Calculated properties

| Formula | Symmetry | Case | Method | Result |
|---|---|---|---|---|
| LiH₃NBr | #4 | cell parameters taken from LiH₃NI | rev-vdW-DF2 | effective mass of electrons 0.47 m0 |
| C₁₃H₁₀N₄O₅ | #5 | (010) plane strained biaxially by +1.5% | r²SCAN+D3(BJ)-ATM | E(ε) − E(0) 0.386 meV per atom; half-trace of the in-plane stress tensor (compression negative) 0.400 GPa |
| Y₂TaCo₂ | #71 | (001) plane strained biaxially by -3% | GGA-PBEsol | DOS within ~0.2 eV of E_F 0.932 states/eV per atom; E(ε) − E(0) 26.89 meV per atom; half-trace of the in-plane stress tensor (compression negative) -7.959 GPa |
| NiCdC₆N₆ | #225 | - | r²SCAN | arithmetic mean of the Voigt and Reuss shear moduli 11.80 GPa; VRH-averaged elastic modulus E 32.73 GPa; elastic modulus C11 94.66 GPa; elastic modulus C12 24.79 GPa; elastic modulus C44 4.51 GPa |
| SrPd₂GeP | #107 | - | SevenNet-l3i5 (machine-learned potential) | lowest ω_opt(Γ) (< 0 if imaginary) 66.76 1/cm |
| Hg₂Zn₃SSe₄ | #160 | - | HSE06 | E_form -0.62 eV per atom |
| YInCO | #166 | - | SCAN+rVV10 | theoretical band gap 0.76 eV |
| C₁₀H₆Cl₂AuI₄N₂ | #2 | - | LDA+U | DOS within ~0.4 eV of E_F 0.112 states/eV per atom |